Computed values

- thermal ALD of rhodium films on the (111) surface of rhodium from successive pulses of (η5-C5H5)Rh(CO)2, O2 and CH3OH, doses: 10 Pa for 2 s then 100 Pa for 10 s then 100 Pa for 10 s, with 5 s purges: a mean-field microkinetic model on rev-vdW-DF2 (worse than guessing on published processes) (remark: this model missed its lab check; depends on steps whose barriers are unknown; the model has no sink for the precursor's carbon, so any that stays limits growth; no sign that the precursor is stable; rests on which adsorbates are assumed to crowd each other; the precursor may go on decomposing, so the real window may end far lower; the film may be impure) T_max of the ALD window (temperature scan from 50 to 400 °C) 400 °C
- Cu2O(100) with 5.6 bridging OH/nm² (model of native copper oxide), reaction TiCl4 → TiCl3* + Cl* (with one of the surface's OH pulled off it and onto the Ti, so that the unit has no bond to the surface), 1.43 nm² cell: rev-vdW-DF2//r2SCAN+rVV10 (remark: not checked against measurements; a product has no bond to the surface, and might desorb) energy of the adsorbed products relative to the separated reactants -1.46 eV
- electron attachment to an isolated Zn(SH)2 molecule with dissociation into neutral Zn(SH) and the SH⁻ anion: B2GP-PLYP-D3(BJ)//ωB97X-D3(BJ) (remark: not checked against measurements) minimum energy thermochemically required for the reaction at 0 K 1.34 eV
- gas-phase reaction GeCl3(acac) → GeCl2(acac) + Cl, acac: acetylacetonato: a collision-limit estimate on CCSD(T)//PBE0-D3(BJ) (remark: not checked against measurements) log10 of an upper bound on the high-pressure rate constant in s⁻¹ at 200 °C -20.2, log10 of an upper bound on the high-pressure rate constant in s⁻¹ at 300 °C -13.8, log10 of an upper bound on the high-pressure rate constant in s⁻¹ at 400 °C -9.2
- gas-phase reaction Ru(mmp)3 → Ru(mmp)2 + mmp, mmp: 1-methoxy-2-methyl-2-propoxo: r2SCAN-D4//PBE0-D3(BJ) (remark: not checked against measurements) bond dissociation enthalpy at 298 K 287.7 kJ mol⁻¹
- zinc-blende Si0.5Ge0.5, Pt_i diffusion, an ordered alloy, path: the lowest for long-range travel, charge 0: r²SCAN (remark: not checked against measurements) lowest principal component of the activation elastic dipole tensor, transition state minus the orientation average of the ground state (positive if the crystal expands) -5.2 eV, intermediate principal component of the activation elastic dipole, saddle point minus orientation-averaged ground state (positive if it expands the crystal) -4.9 eV, ΔP_max, largest principal elastic dipole of the transition state after subtracting the orientation-averaged ground-state dipole (positive for dilatation of the crystal) 3.4 eV
- first intermediate in the aqueous cleavage of the Ge-Si bond of Ge(SiH3)(OH)2-SiH3 (a cluster model of SiGe) by F⁻, no further explicit waters, etchant at 1 mol/L, associative path; at this point: adduct: ωB97M-V/SMD//B3LYP-D4 Ge-Si Wiberg bond order (bond to the leaving group) 0.93, IAO charge on the central Ge atom 0.92 e, partial charge on the leaving silicon from intrinsic atomic orbital analysis 0.40 e, bond order (Wiberg) of the new Ge–F linkage 0.28
- gaseous TiCl3(NEtMe), name: trichloro(ethylmethylamido)titanium: binary-encounter-Bethe (BEB) theory on Hartree-Fock orbitals with an ωB97M-V threshold (remark: not checked against measurements; Hartree-Fock's electronic state may differ from DFT's) rate coefficient for ionization by electron impact (Maxwell–Boltzmann distribution, k_BT_e = 2 eV) 3.3e-16 m³/s, rate coefficient for ionization by electron impact (Maxwell–Boltzmann distribution, k_BT_e = 3 eV) 3.2e-15 m³/s, rate coefficient for ionization by electron impact (Maxwell–Boltzmann distribution, k_BT_e = 5 eV) 2.4e-14 m³/s, rate coefficient for ionization by electron impact (Maxwell–Boltzmann distribution, k_BT_e = 10 eV) 1.4e-13 m³/s
- shorted ferroelectric capacitor with P4mm PbTiO3(001) meeting the terminal Ir plane of IrAl(001) at both interfaces, 16 cation planes thick, ending in TiO2 below and PbO above, CsCl-type IrAl strained to fit the film, abrupt single-domain model, polarized toward the top interface, at the interface that the polarization points away from: r2SCAN+rVV10 (remark: not checked against measurements; the electrode is strained by up to 8.3%) areal density of contacts between oxygen in the film and iridium in the electrode 13.3 per nm², min. contact length (film O to electrode Ir) 2.06 angstrom, mean contact distance d(O_film–Ir_electrode) 2.06 angstrom, areal density of contacts between titanium in the film and iridium in the electrode 26.6 per nm², min. contact length (film Ti to electrode Ir) 3.06 angstrom, mean contact distance d(Ti_film–Ir_electrode) 3.07 angstrom
- amorphous In-Ga-Zn-O (In:Ga:Zn = 2:2:1), H atom (of a hydroxyl; nearest O at 0.971 and 2.12 Å; its O has Zn at 2.02 Å (which has 4 O), Ga at 2.03 Å (5 O), In at 2.30 Å (6 O)) at interstitial H (charge +1; as a hydroxyl; nearest metals Ga at 2.4 Å, In at 2.5 Å, Ga at 2.5 Å, Zn at 2.6 Å and Ga at 2.9 Å): r²SCAN (remark: such values missed their lab check, which had only other elements; a learned potential made the glass) electric quadrupole coupling constant C_Q of the ²H nucleus 0.274 MHz, EFG asymmetry parameter η 0.07
- diamond cubic Si [Fd-3m], interstitial Mo, charge +1, spin 1/2, about C3v symmetry, nucleus: Si with 4 Si at 2.35 to 2.36 Å, 4.5 Å from the atom with the most spin, mean of 6 alike: HSE (remark: sensitive to the k-mesh) site spin magnetisation (Voronoi-cell integration) 0.001 electrons, net s-electron spin within the atom's projector augmented-wave sphere -0.001 electrons, net p-electron spin within the atom's projector augmented-wave sphere -0.002 electrons, d-orbital spin population in the atom's PAW sphere 0.001 electrons
- gas-phase silylation reaction Pt(CH2CHCH2)2 + SiH4 → Pt(CH2CHCH2)(SiH3) + CH3CHCH2: CCSD(T)//ωB97X-D3(BJ) (remark: not checked against measurements) heat of reaction ΔH at 298 K 65.4 kJ mol⁻¹
- the transition state of the gas-phase protolysis B(CH3)3 + HCOOH → B(CH3)2(OCHO) + CH4, singlet path: ωB97X-D3(BJ) H···C separation in the nascent bond 1.36 angstrom, Mayer bond order (MBO) of the H–C bond being formed 0.44
- the second transition state in the aqueous cleavage of the Ti-N bond of Ti(OOH)(OH)2-NHTi(OH)3 (a cluster model of titanium nitride in peroxide) by H2O2 (keeping its O-O bond), 3 further explicit waters, etchant at 1 mol/L, a path on which the metal first binds the new group; at this point: Ti-N breaks: ωB97M-V/SMD//B3LYP-D4 Ti-N Wiberg bond order (bond to the leaving group) 0.06, IAO charge on the central Ti atom 1.35 e, partial charge on the leaving nitrogen from intrinsic atomic orbital analysis -0.91 e
- amorphous In-Ga-Zn-O (In:Ga:Zn = 2:3:1), O atom (bonded to 2 In and 2 Ga at 1.97 to 2.22 Å), defect-free, quenched sample 2: LAK on r2SCAN geometries (remark: such values missed their lab check; a learned potential made the glass; the sign means little, as η is near 1) ¹⁷O quadrupole coupling constant (C_Q) -2.17 MHz
- sandwich of m-phase HfO2(010) between molybdenum (110) slabs (oxygen content raised by 5.6 atoms per nm²), O atom (bonded to 1 Mo at 2.02 Å and 2 Hf at 2.04 to 2.05 Å; 1.9 Å into the monoclinic HfO2(010) from the electrode's outer plane) in a stack: PBEsol ΔSCF on r2SCAN geometries (remark: atoms' shifts narrowly missed their lab check; one small model of the interface; the oxide's binding energies are probably too high) Fermi-level-referenced O 1s binding energy (calibrated with one measured line) 530.66 eV